DFT results

* In4GaAl3P8 [P-4m2]: HSE06 hybrid DFT theoretical smallest direct gap 2.318 eV
* orthorhombic Sr2ZnO3 [Pnma, orthorhombic], -1% biaxial strain in the (100) plane: HSE06 hybrid DFT theoretical smallest direct gap 4.382 eV
* rhombohedral Ga4Al3P3Sb4 [R3m, rhombohedral]: HSEsol theoretical smallest direct gap 0.191 eV
* trigonal Sr2SH2 [P-3m1, trigonal], on the lattice of Ba2SH2: HSE06 hybrid DFT theoretical smallest direct gap 4.197 eV